CaGa<sub>2</sub>P<sub>2</sub> (R-3m), constrained to the CaGa<sub>2</sub>As<sub>2</sub> lattice
functional: PBE
avg. NN distance r<sub>NN</sub>: 2.634 Å
⟨d<sub>NN</sub>⟩ (P site, 3-fold coordination): 2.535 Å